DFT results

compound	space group	method	formation energy [eV per atom]
orthorhombic Fe8 Mn1	Fmmm	r2SCAN	0.1
orthorhombic Au2 Mg3 Zn1	Cmmm	r2SCAN	-0.4
rhombohedral Cs10 Mo6 N15	R-3c	r2SCAN	-0.6
Sr23CaHf4O32	Cmmm	r2SCAN	-3.2
CoTeO4	P21/c	r2SCAN+U	-1.3
triclinic Dy2 Hf1 O5	P-1	r2SCAN	-3.9
trigonal Ge3 Nb1 Ti4	P-31m	r2SCAN	-0.7
Mn2Pt5Al	P4/mmm	r2SCAN	-0.7
La6FeSn2	Fm-3m	r2SCAN	-0.5
wadeite-type Rb2TiSi3O9	-	r2SCAN	-3.0
monoclinic Ag2 Pd1 Pt3 S8	P2/m	r2SCAN+rVV10	-0.4
triclinic Cs4 Te4 Zr1	P-1	r2SCAN+rVV10	-1.3